Task: estimate the r2SCAN with HSE06 band edges result for a vacant selenium site in RhPSe (No. 198) (in the growth that favours it most) (remark: further charges may be stable).
Answer: defect formation energy E^f for a mid-gap Fermi level 3.02 eV

Task: estimate the r2SCAN with HSE06 band edges result for Cu on Li's site in hexagonal Li3P (P63/mmc) (site 2b at 0 0 0.25, in the growth that favours it most).
Answer: defect formation energy E^f for a mid-gap Fermi level 0.16 eV

Task: estimate the r2SCAN with HSE06 band edges result for a tin-for-indium substitution in LiInMo3O8 (No. 156) (in the growth that favours it most) (remark: further charges may be stable).
Answer: defect formation energy E^f for a mid-gap Fermi level -0.12 eV

Q: What does r2SCAN with HSE06 band edges give for an indium-for-cadmium substitution in Cu2CdGeSe2S2 (No. 5) (in the growth that favours it most)?
A: The defect formation energy E^f for a mid-gap Fermi level is 0.35 eV.

Task: estimate the r2SCAN+rVV10 with HSE06 band edges result for a hydrogen interstitial defect in Cs2NaErCl6 (No. 225) (in the growth that favours it most).
Answer: defect formation energy E^f for a mid-gap Fermi level 2.47 eV

Q: What does r2SCAN+rVV10 with HSE06 band edges give for a strontium-for-silver substitution in AgGaSiSe4 (No. 82) (in the growth that favours it most)?
A: The defect formation energy E^f for a mid-gap Fermi level is 1.83 eV.

Task: estimate the r2SCAN+rVV10 with HSE06 band edges result for a chlorine-for-selenium substitution in In3AsSe3 (No. 8) (site 2a at 0.18 0 0.09, in the growth that favours it most).
Answer: defect formation energy E^f for a mid-gap Fermi level 0.09 eV

Q: What does r2SCAN+rVV10 with HSE06 band edges give for a tin-for-antimony substitution in wurtzite GaSb (in the growth that favours it most)?
A: The defect formation energy E^f for a mid-gap Fermi level is 0.01 eV.

Q: What does r2SCAN+rVV10 with HSE06 band edges give for S on As's site in RbGe3As3 (Pnma) (site 4c at 0.12 0.25 0.42, in the growth that favours it most)?
A: The defect formation energy E^f for a mid-gap Fermi level is 1.21 eV.

Task: estimate the r2SCAN with HSE06 band edges result for a vacant fluorine site in YF3 (No. 176) (in the growth that favours it most).
Answer: defect formation energy E^f for a mid-gap Fermi level -1.23 eV

Q: What does r2SCAN+rVV10 with HSE06 band edges give for a hydrogen interstitial defect in ordered CdTe0.25Se0.75 (No. 160) (in the growth that favours it most)?
A: The defect formation energy E^f for a mid-gap Fermi level is 1.70 eV.

Task: estimate the r2SCAN with HSE06 band edges result for a fluorine-for-oxygen substitution in Dion–Jacobson layered perovskite CsBa2Ta3O10 (site 2h at 0.5 0.5 0.1, in the growth that favours it most) (remark: Its formation energy is below zero at every Fermi level, so either the crystal takes up this defect in bulk, or a competing phase that would limit it isn't listed).
Answer: defect formation energy E^f for a mid-gap Fermi level -1.81 eV